Calculated properties

DFT (PBEsol) run on MoCu in P4/mmm finished: basal-plane ρλ = 4.747 10⁻¹⁶ Ω m², ρλ product along [001] = 11.91 10⁻¹⁶ Ω m²
DFT (PBEsol) run on tetragonal aluminum in I41/amd, tetragonal finished: basal-plane ρλ = 5.061 10⁻¹⁶ Ω m², ρλ product along [001] = 4.325 10⁻¹⁶ Ω m²
r2SCAN meta-GGA run on PtAg2 in P-3m1 finished: basal-plane ρλ = 7.935 10⁻¹⁶ Ω m², ρλ product along [001] = 15.50 10⁻¹⁶ Ω m²
DFT-LDA run on rhombohedral Y2Si in R-3m, rhombohedral finished: basal-plane ρλ = 18.70 10⁻¹⁶ Ω m², ρλ product along [001] = 22.26 10⁻¹⁶ Ω m²
r2SCAN meta-GGA run on MoSi2-type Ni2Ta finished: basal-plane ρλ = 12.41 10⁻¹⁶ Ω m², ρλ product along [001] = 16.39 10⁻¹⁶ Ω m²
DFT (PBEsol) run on hexagonal Mo2TaN3 in P-62m, hexagonal finished: basal-plane ρλ = 8.514 10⁻¹⁶ Ω m², ρλ product along [001] = 7.527 10⁻¹⁶ Ω m², Voigt-Reuss-Hill Poisson ratio ν_VRH = 0.277, aggregate compressional wave velocity V_P = 7.456 km/s, polycrystalline transverse sound velocity = 4.140 km/s, Debye characteristic temperature from elastic data = 634.0 K
DFT-LDA run on NiAs-type CuSn finished: basal-plane ρλ = 8.358 10⁻¹⁶ Ω m², ρλ product along [001] = 10.05 10⁻¹⁶ Ω m²
DFT (PBEsol) run on delta-TiH2 in Fm-3m, -1% biaxial strain in the (001) plane finished: basal-plane ρλ = 12.04 10⁻¹⁶ Ω m², ρλ product along [001] = 11.24 10⁻¹⁶ Ω m², energy difference ΔE with respect to the unstrained lattice = -0.677 meV atom⁻¹, mean in-plane stress σ_∥ (positive = tensile) = 0.786 GPa
optB86b-vdW run on bcc niobium, -1.5% equibiaxial strain in (001) finished: basal-plane ρλ = 3.742 10⁻¹⁶ Ω m², ρλ product along [001] = 3.861 10⁻¹⁶ Ω m²
r2SCAN meta-GGA run on AuCuAl2 in P3m1 finished: basal-plane ρλ = 11.31 10⁻¹⁶ Ω m², ρλ product along [001] = 12.28 10⁻¹⁶ Ω m², Voigt-Reuss-Hill Poisson ratio ν_VRH = 0.389, aggregate compressional wave velocity V_P = 4.279 km/s, polycrystalline transverse sound velocity = 1.822 km/s, Debye characteristic temperature from elastic data = 247.4 K
rev-vdW-DF2 run on rock-salt lanthanum monosulfide, +2% equibiaxial strain in (001) finished: basal-plane ρλ = 11.92 10⁻¹⁶ Ω m², ρλ product along [001] = 10.81 10⁻¹⁶ Ω m², energy difference ΔE with respect to the unstrained lattice = 13.12 meV atom⁻¹, mean in-plane stress σ_∥ (positive = tensile) = 4.042 GPa
revPBE+D3(BJ) run on hexagonal close-packed lithium metal, -3% uniaxial strain parallel to [0001] finished: basal-plane ρλ = 9.125 10⁻¹⁶ Ω m², ρλ product along [001] = 8.301 10⁻¹⁶ Ω m²
r2SCAN meta-GGA run on tetragonal AlCuTi2 in I4/mmm, tetragonal finished: basal-plane ρλ = 6.758 10⁻¹⁶ Ω m², ρλ product along [001] = 10.25 10⁻¹⁶ Ω m²
r2SCAN meta-GGA run on Zr2CB in P-3m1, on the lattice of Zr2CN finished: basal-plane ρλ = 19.00 10⁻¹⁶ Ω m², ρλ product along [001] = 6.423 10⁻¹⁶ Ω m²
RPBE run on alpha-titanium finished: basal-plane ρλ = 13.07 10⁻¹⁶ Ω m², ρλ product along [001] = 10.54 10⁻¹⁶ Ω m²
DFT (PBE) run on NiSi2 in Fm-3m, -1.5% uniaxial strain along [001] finished: basal-plane ρλ = 12.30 10⁻¹⁶ Ω m², ρλ product along [001] = 12.96 10⁻¹⁶ Ω m², energy difference ΔE with respect to the unstrained lattice = 0.455 meV atom⁻¹, tension-positive uniaxial stress = -0.786 GPa